At the DFT-PBEsol level, Ag2O3Te (space group C2/m) (-3% uniaxial strain along [100]) (remark: doubtful) shows an orientationally averaged effective hole mass (harmonic average) of 1.065 mₑ.

According to DFT-PBEsol, Zn4Se2STe (space group Pm) (+1.5% biaxial strain in the (010) plane) has an orientationally averaged effective hole mass (harmonic average) of 0.219 mₑ, an energy relative to the unstrained structure of 3.331 meV atom⁻¹ and a mean biaxial stress (tension positive) of 1.762 GPa.

According to DFT-PBE, Cd5SSe6Zn2 (space group R3m) (+4.5% biaxial strain in the (10-10) plane, other dimensions held) has an orientationally averaged effective hole mass (harmonic average) of 0.239 mₑ.

According to optB88-vdW, ordered ZrS1.5Se0.5 (space group P3m1) has an orientationally averaged effective hole mass (harmonic average) of 0.310 mₑ.

According to mBJ, GeO8SiSn2 (space group Pmmm) has an orientationally averaged effective hole mass (harmonic average) of 2.149 mₑ.

At the DFT-PBE level, C5Si3Zr2 (space group R3m) shows an orientationally averaged effective hole mass (harmonic average) of 0.192 mₑ.

According to DFT-PBEsol, the lithium calcium phosphide LiCaP (space group P-62m) (+2% biaxial strain in the (0001) plane) has an orientationally averaged effective hole mass (harmonic average) of 0.315 mₑ, an energy relative to the unstrained structure of 4.595 meV atom⁻¹ and a mean biaxial stress (tension positive) of 2.030 GPa.

At the DFT-PBEsol level, H8InN4Rb (space group P4/n) (-0.75% biaxial strain in the (001) plane) (remark: doubtful) shows an orientationally averaged effective hole mass (harmonic average) of 3.056 mₑ.

At the DFT-PBE level, MoSSe3W (space group P3m1) (+3% shear strain between [1-100] and [11-20]) shows an orientationally averaged effective hole mass (harmonic average) of 0.915 mₑ.

At the GLLB-SC level, the potassium magnesium hafnium oxide K2MgHfO4 (space group C2/m) (remark: doubtful) shows an orientationally averaged effective hole mass (harmonic average) of 2.934 mₑ.

According to r2SCAN+rVV10, Pb2ZrTiO6 (space group Pmm2) (+1.2% biaxial strain in the (010) plane) (remark: doubtful) has an orientationally averaged effective hole mass (harmonic average) of 0.586 mₑ.

At the GLLB-SC level, Cd5PbS2Se4 (space group Cm) (-0.75% uniaxial strain along [010]) (remark: doubtful) shows an orientationally averaged effective hole mass (harmonic average) of 1.219 mₑ.

According to DFT-PBEsol, the magnesium lanthanum yttrium oxide MgLaYO4 (space group I4mm) (at 6 GPa) (remark: doubtful) has an orientationally averaged effective hole mass (harmonic average) of 1.670 mₑ.

At the GLLB-SC level, Ge2Sc2Te5 (space group P-3m1) shows an orientationally averaged effective hole mass (harmonic average) of 0.544 mₑ.

Experimentally, C (diamond, Fd-3m) has a hole mass of 1.1 m_e (single crystal, effective mass from Hall data, natural p-type, Hall measurements). At the PBEsol+D3 level, diamond (C) (-1.5% biaxial strain in the (001) plane, other dimensions held) shows an orientationally averaged effective hole mass (harmonic average) of 0.338 mₑ.

At the DFT-PBE level, a sheet of InSbSeTe2 shows an orientationally averaged effective hole mass (harmonic average) of 0.307 mₑ.

At the PBE+D3(BJ) level, HfSSe3Sn (space group P3m1) shows an orientationally averaged effective hole mass (harmonic average) of 0.506 mₑ.

When unstrained ZnS (phase not stated) is measured, the hole mass is 0.58 m_e. According to DFT (LDA), 8H-ZnS (space group P63mc) (-1.5% biaxial strain in the (10-10) plane) has an orientationally averaged effective hole mass (harmonic average) of 0.361 mₑ.

According to GLLB-SC, the copper indium gallium oxide Cu2InGaO4 (space group Pnnm) (remark: doubtful) has an orientationally averaged effective hole mass (harmonic average) of 2.780 mₑ.

At the DFT-PBEsol level, the aluminum sulfide Al2S3 (space group Cc) (-1.5% biaxial strain in the (001) plane) shows an orientationally averaged effective hole mass (harmonic average) of 1.345 mₑ, an energy relative to the unstrained structure of 2.343 meV atom⁻¹ and a mean biaxial stress (tension positive) of -1.173 GPa.

According to DFT-PBEsol, alpha-Cr2O3 (+1% biaxial strain in the (11-20) plane, other dimensions held) (remark: doubtful) has an orientationally averaged effective hole mass (harmonic average) of 2.589 mₑ.

According to r2SCAN+D3(BJ), the cadmium tin oxide CdSnO2 (space group P4/nmm) (on the lattice of MgSnO2) has an orientationally averaged effective hole mass (harmonic average) of 0.365 mₑ.

At the PBE+D3(BJ) level, rock-salt CsF (space group Fm-3m) shows an orientationally averaged effective hole mass (harmonic average) of 2.046 mₑ.

According to MS2, InScN2 (space group R3m) has an orientationally averaged effective hole mass (harmonic average) of 0.901 mₑ.